Relaxed structures from a DFT study of Si on In's site next to a vacancy of P in InP (F-43m)

They can include metastable forms, forms that only their symmetry keeps from distorting, and reference structures, such as a clean host or a free molecule. Many lattices were held, and may come from another functional. Learned potentials proposed many of the starting structures, and made any amorphous part.

A supercell with the defect (107 In, 107 P and 1 Si atoms), relaxed in r2SCAN:
215
Lattice="0 0 17.7201 0 17.7203 0 -17.7203 0 0" pbc="T T T"
In -11.827 0.016 0.006
In -5.91 0.015 0.002
In -0.004 0.004 0.004
In -14.789 2.986 0.011
In -8.84 2.977 0.011
In -2.945 2.976 0.014
In -11.821 5.907 0.009
In -5.847 5.974 0.024
In -8.854 8.867 0.013
In -11.806 11.81 0.006
In -14.764 14.754 0.004
In -8.881 14.785 0.001
In -3.007 14.78 0.024
In -0.03 6.037 0.089
In -14.816 8.837 0.117
In -2.851 9.312 0.353
P -16.247 1.478 1.479
P -10.329 1.485 1.479
P -4.425 1.489 1.478
P -13.302 4.444 1.492
P -7.346 4.465 1.476
P -1.467 4.452 1.492
P -10.33 7.376 1.481
P -4.349 7.483 1.474
P -13.266 10.321 1.491
P -7.364 10.337 1.473
P -16.247 13.255 1.514
P -10.336 13.286 1.482
P -4.433 13.257 1.471
P -13.296 16.232 1.485
P -7.381 16.243 1.473
P -1.482 16.24 1.47
P -16.346 7.497 1.71
In -2.845 11.458 2.5
In -2.956 0.002 2.95
Si -0.047 8.953 2.863
In -8.848 11.799 2.945
In -5.9 14.747 2.939
In -11.822 2.95 2.957
In -5.871 2.992 2.962
In 0 2.96 2.96
In -14.772 5.917 2.991
In -8.858 5.895 2.961
In -2.876 6.008 2.954
In -11.795 8.841 2.977
In -5.905 8.841 2.973
In -14.814 11.694 2.976
In -11.837 14.73 2.963
In -0.055 14.728 2.961
In -14.787 17.704 2.955
In -8.854 17.718 2.958
P -1.548 13.071 4.206
P -1.244 7.52 4.294
P -16.344 10.104 4.318
P -4.346 10.338 4.329
P -13.296 1.457 4.428
P -7.353 1.482 4.422
P -1.475 1.474 4.428
P -16.226 4.406 4.447
P -10.329 4.409 4.437
P -4.369 4.49 4.414
P -7.39 7.371 4.443
P -10.325 10.333 4.437
P -13.34 13.235 4.416
P -7.373 13.277 4.423
P -16.269 16.208 4.416
P -10.344 16.224 4.422
P -4.415 16.215 4.414
P -13.259 7.36 4.457
In -2.875 8.86 5.807
In -0.028 11.725 5.774
In -5.843 11.789 5.837
In -2.929 14.633 5.775
In -14.763 2.926 5.925
In -8.841 2.94 5.912
In -2.938 2.97 5.899
In -17.692 5.934 5.876
In -11.788 5.886 5.931
In -5.885 5.91 5.908
In -14.775 8.821 5.903
In -8.856 8.852 5.919
In -11.823 11.8 5.901
In -14.79 14.735 5.899
In -8.855 14.754 5.899
In -11.815 17.704 5.905
In -5.881 17.708 5.896
In -0.01 17.699 5.898
P -4.367 7.402 7.325
P -7.345 10.341 7.348
P -16.289 13.215 7.304
P -1.502 16.169 7.306
P -16.255 1.452 7.389
P -10.336 1.467 7.383
P -4.414 1.481 7.37
P -13.286 4.413 7.397
P -7.365 4.429 7.384
P -1.457 4.454 7.361
P -16.233 7.366 7.41
P -10.329 7.379 7.407
P -13.304 10.322 7.372
P -1.462 10.32 7.362
P -10.341 13.28 7.374
P -4.41 13.267 7.352
P -13.305 16.22 7.37
P -7.377 16.242 7.372
In -2.939 5.917 8.844
In -5.87 8.856 8.82
In -14.79 11.8 8.833
In -8.843 11.804 8.834
In -2.939 11.794 8.838
In -0.005 14.732 8.803
In -5.884 14.76 8.83
In -2.935 17.694 8.817
In -11.808 2.941 8.874
In -5.888 2.952 8.863
In 0.001 2.963 8.851
In -14.761 5.888 8.881
In -8.842 5.901 8.873
In -11.829 8.854 8.867
In 0.001 8.856 8.861
In -11.82 14.755 8.854
In -14.77 17.7 8.862
In -8.854 17.715 8.861
P -13.303 1.47 10.344
P -7.38 1.482 10.337
P -1.487 1.484 10.326
P -10.337 4.433 10.349
P -4.414 4.443 10.334
P -7.354 7.394 10.328
P -1.476 7.386 10.344
P -16.248 10.335 10.341
P -10.33 10.334 10.327
P -4.423 10.335 10.326
P -13.315 13.279 10.32
P -7.379 13.295 10.313
P -1.474 13.282 10.32
P -16.269 16.22 10.317
P -10.347 16.243 10.331
P -4.422 16.247 10.317
P -16.253 4.424 10.359
P -13.298 7.379 10.36
In -11.819 0 11.82
In -5.892 0.008 11.806
In -0.001 0.013 11.803
In -14.773 2.949 11.833
In -8.856 2.96 11.823
In -2.933 2.992 11.838
In -11.811 5.91 11.836
In -5.888 5.917 11.821
In -0.009 5.909 11.836
In -14.788 8.854 11.832
In -8.852 8.858 11.814
In -2.956 8.867 11.819
In -11.825 11.807 11.797
In -5.909 11.815 11.794
In -0.009 11.812 11.812
In -14.78 14.764 11.805
In -8.859 14.767 11.798
In -2.952 14.763 11.793
P -16.267 1.494 13.317
P -10.347 1.488 13.294
P -4.422 1.496 13.288
P -13.307 4.443 13.312
P -7.377 4.444 13.294
P -16.273 7.397 13.326
P -10.34 7.395 13.312
P -4.416 7.394 13.315
P -13.297 10.33 13.299
P -7.376 10.342 13.288
P -1.485 10.348 13.299
P -16.248 13.281 13.299
P -10.354 13.295 13.271
P -4.443 13.304 13.273
P -13.309 16.244 13.29
P -7.389 16.259 13.274
P -1.486 16.25 13.279
P -1.502 4.505 13.366
In -8.877 11.814 14.744
In -14.78 0.004 14.775
In -8.858 0.016 14.764
In -2.955 0.012 14.767
In -11.822 2.962 14.78
In -5.89 2.98 14.773
In -0.009 3.003 14.804
In -14.791 5.916 14.798
In -8.852 5.917 14.781
In -0.061 8.849 14.804
In -11.839 8.854 14.801
In -5.897 8.873 14.781
In -14.768 11.809 14.777
In -3.013 11.794 14.756
In -11.817 14.773 14.762
In -5.923 14.777 14.754
In -0.007 14.776 14.751
In -2.93 6.038 14.903
P -7.378 1.497 16.241
P -10.337 10.335 16.244
P -13.288 13.283 16.247
P -7.428 13.315 16.219
P -1.54 13.308 16.225
P -10.352 16.265 16.239
P -4.443 16.256 16.232
P -13.315 1.495 16.255
P -1.478 1.487 16.252
P -10.336 4.438 16.252
P -16.292 4.509 16.315
P -4.415 4.461 16.262
P -13.339 7.396 16.298
P -7.372 7.393 16.256
P -16.251 10.297 16.276
P -4.435 10.341 16.273
P -16.251 16.23 16.254
P -1.551 7.606 16.464
In -17.634 11.948 17.585
In -5.935 11.851 17.68
